TiVCl$_{6}$ [#162] by r²SCAN+U+rVV10 shifted to the HSE06 gap → index of refraction n for 589 nm light 1.35
RaF$_{4}$ [#166] by r²SCAN shifted to the HSE06 gap → index of refraction n for 589 nm light 2.32, birefringence at 589 nm 2.389, V-number 3.7
CsHgBeF$_{6}$ [#5] by r²SCAN shifted to the HSE06 gap → index of refraction n for 589 nm light 1.48
Na$_{3}$Pu$_{2}$SbSe$_{6}$ [#12] by r²SCAN+rVV10 shifted to the HSE06 gap → refractive index at 589 nm nearly normal to the ab plane 2.46, RI at 589 nm (vibration direction 3° from a) 2.75, refractive index n$_{b}$ at 589 nm 2.78
K$_{4}$Ce$_{3}$DyS$_{8}$ [#166] by r²SCAN+rVV10 shifted to the HSE06 gap → refractive index at 589 nm (E ⊥ c) 2.11, refractive index n$_{c}$ at 589 nm 1.99
CuRuO(AsO$_{4}$) [#2] by r²SCAN shifted to the HSE06 gap → n (λ = 589 nm, E at 36° to b) 2.33, n (λ = 589 nm, E at 55° to b) 2.92, RI at 589 nm (29° from the c axis) 4.10
NiGa$_{2}$S$_{4}$ [#5] by r²SCAN shifted to the HSE06 gap → n (λ = 589 nm, E at 28° to b) 2.56, RI at 589 nm (40° from the c axis) 2.58, RI at 589 nm (vibration direction 55° from a) 2.73
KRuHCl$_{6}$ [#2] by r²SCAN+rVV10 shifted to the HSE06 gap → index of refraction n for 589 nm light 1.83, absorption coefficient at 589 nm from direct transitions 5.5 per μm
SrTe2 [C2/c] by r²SCAN+rVV10 shifted to the HSE06 gap → index of refraction n for 589 nm light 1.74
AgIrF$_{6}$ [#12] by r²SCAN shifted to the HSE06 gap → index of refraction n for 589 nm light 1.57, absorption coefficient at 589 nm from direct transitions 42 per μm
Cu$_{2}$NiTaO$_{6}$ [#1] by r²SCAN+U shifted to the HSE06 gap → index of refraction n for 589 nm light 2.86
CaLaMo$_{2}$O$_{6}$ [#6] by r²SCAN+U shifted to the HSE06 gap → index of refraction n for 589 nm light 2.01, absorption coefficient at 589 nm from direct transitions 9.3 per μm
NiSb(PO$_{4}$)$_{2}$ [#11] by r²SCAN+U shifted to the HSE06 gap → index of refraction n for 589 nm light 1.14
KCuVCl$_{5}$ [#15] by r²SCAN+U shifted to the HSE06 gap → refractive index n$_{b}$ at 589 nm 2.00, RI at 589 nm (vibration direction 21° from a) 2.02, RI at 589 nm (42° from the c axis) 2.73
RbAuI3 [C2/m] by r²SCAN+rVV10 shifted to the HSE06 gap → index of refraction n for 589 nm light 1.69
Ra$_{2}$Po$_{3}$ [#2] by r²SCAN+rVV10 shifted to the HSE06 gap → index of refraction n for 589 nm light 2.73
C14H15Cl2N3Zn [P-1] by r²SCAN+rVV10 shifted to the HSE06 gap → index of refraction n for 589 nm light 2.95
Mg2MnN2 [C2/m] by r²SCAN shifted to the HSE06 gap → index of refraction n for 589 nm light 2.54
C$_{4}$H$_{4}$CoN$_{2}$O$_{10}$V$_{4}$ [#11] by r²SCAN+rVV10 shifted to the HSE06 gap → index of refraction n for 589 nm light 2.61
Sr$_{3}$LaTi$_{2}$O$_{8}$ [#1] by r²SCAN+U shifted to the HSE06 gap → index of refraction n for 589 nm light 1.39
AgSe$_{2}$Br$_{6}$ [#2] by r²SCAN+rVV10 shifted to the HSE06 gap → index of refraction n for 589 nm light 1.77
FeV$_{4}$O$_{12}$ [#1] by r²SCAN+U shifted to the HSE06 gap → RI at 589 nm (vibration direction 13° from a) 2.15, n (λ = 589 nm, E at 40° to b) 2.21, RI at 589 nm (43° from the c axis) 2.38
Na3ScPu2Se6 [C2/m] by r²SCAN+rVV10 shifted to the HSE06 gap → refractive index at 589 nm nearly normal to the ab plane 2.25, refractive index n$_{b}$ at 589 nm 2.56, RI at 589 nm (vibration direction 5° from a) 2.57
CsI2 [I4/mmm] by r²SCAN+rVV10 shifted to the HSE06 gap → index of refraction n for 589 nm light 3.34
Sr$_{3}$Fe$_{2}$CmO$_{8}$ [#38] by r²SCAN+U shifted to the HSE06 gap → index of refraction n for 589 nm light 1.51
Ca3OsO6 [P21/c] by r²SCAN shifted to the HSE06 gap → index of refraction n for 589 nm light 1.60
RbInH$_{2}$ [#62] by r²SCAN shifted to the HSE06 gap → index of refraction n for 589 nm light 3.58
Sr$_{3}$TiMo$_{2}$O$_{9}$ [#5] by r²SCAN+U shifted to the HSE06 gap → index of refraction n for 589 nm light 1.60
Sc$_{2}$PuCl$_{6}$ [#12] by r²SCAN+rVV10 shifted to the HSE06 gap → index of refraction n for 589 nm light 1.62
C6N2Se2S2Cl2 [P21/c] by r²SCAN+rVV10 shifted to the HSE06 gap → index of refraction n for 589 nm light 1.60
K$_{2}$YNb$_{6}$Cl$_{18}$ [#148] by r²SCAN shifted to the HSE06 gap → index of refraction n for 589 nm light 2.03
Na$_{5}$OsO$_{6}$ [#12] by r²SCAN shifted to the HSE06 gap → index of refraction n for 589 nm light 1.35